With DFT-r2SCAN, we obtain for P1 Ti1 V2 in Cmcm an average Bader charge of Ti of 1.16 e, an average Bader charge of V of 0.40 e and an average Bader charge of P of -1.96 e.
Calculations on C1 Ni2 Ru1 Zn1 in P4/mmm with DFT-r2SCAN yield an average Bader volume of Ni of 10.8 Å³, an average Bader volume of Ru of 14.8 Å³, an average Bader volume of Zn of 11.9 Å³ and an average Bader volume of C of 7.6 Å³.
Calculations on BaAu3In4 in P4/mmm with DFT-r2SCAN yield a K_0 of 65 GPa.
With r2SCAN+rVV10, we obtain for Ag1 P2 Se6 Sn1 in C2 a Drude plasma frequency of 1.73 eV, an rms Fermi velocity ⟨v_F²⟩^(1/2) of 2.71 ×10⁵ m/s, a ρ_0λ product of 47.2 ×10⁻¹⁶ Ω m², a smallest intraband plasma frequency of 1.26 eV, a largest intraband plasma frequency of 1.97 eV and a ρλ product along the best axis of 38.6 ×10⁻¹⁶ Ω m².